Computed values

At the HSE06 on r²SCAN geometries level, an O atom (bonded to 2 In and 1 Ga; to 3 In and 1 Ga without the defect; 2.39 Å from the defect) at interstitial H (charge -1; as a hydroxyl; nearest metals In at 2.5 Å, Zn at 2.7 Å, Zn at 2.7 Å, In at 3.6 Å and Ga at 3.6 Å) in reduced-density amorphous InGaZnO₄ (ρ = 4.75 g cm⁻³) (remark: such values missed their lab check; a learned potential made the glass; metals trap two of the electrons, and in HSE06 such forms are almost never as stable as charge +1; the sign means little, as η is near 1) shows an oxygen-17 quadrupolar coupling C_Q of -3.53 MHz. According to HSE06 on r²SCAN geometries, an O atom (bonded to 1 In and 2 Ga; 3.51 Å from the defect) at an O vacancy (charge +2; the missing O was bonded to 3 Ga; nearest metals Ga at 1.7 Å, Ga at 2.1 Å, Ga at 2.2 Å, Ga at 2.5 Å and Ga at 3.3 Å) in amorphous In-Ga mixed oxide with a molar In-to-Ga ratio of 1:5 (remark: such values missed their lab check; a learned potential made the glass; the sign means little, as η is near 1) has an oxygen-17 quadrupolar coupling C_Q of 4.76 MHz. At the LAK on r²SCAN geometries level, an O atom (of a hydroxyl; neighbours In at 2.18 Å (which has 5 O), In at 2.18 Å (6 O), In at 2.39 Å (6 O); H at 0.976 Å; 0.98 Å from the defect) at interstitial H (charge +1; as a hydroxyl; nearest metals In at 2.5 Å, In at 2.6 Å, In at 2.7 Å, Ga at 2.8 Å and Ga at 2.8 Å) in amorphous In-Ga oxide (In:Ga = 1:1) (remark: such values missed their lab check; a learned potential made the glass; includes a lasting rearrangement of the glass) shows an oxygen-17 quadrupolar coupling C_Q of -5.61 MHz and an asymmetry parameter of the nuclear quadrupole interaction of 0.49. According to HSE06 on r²SCAN geometries, an O atom (neighbours Ga at 1.82 Å (which has 4 O), Ga at 1.94 Å (5 O), Ga at 1.96 Å (5 O); 2.17 Å from the defect) at an O vacancy (charge +2; the missing O was bonded to 2 In and 1 Ga; nearest metals Ga at 2.1 Å, In at 2.2 Å, In at 2.4 Å, Ga at 2.9 Å and Ga at 3.4 Å) in amorphous In-Ga mixed oxide with a molar In-to-Ga ratio of 1:2 (remark: such values missed their lab check; a learned potential made the glass) has an oxygen-17 quadrupolar coupling C_Q of 5.30 MHz and an asymmetry parameter of the nuclear quadrupole interaction of 0.72.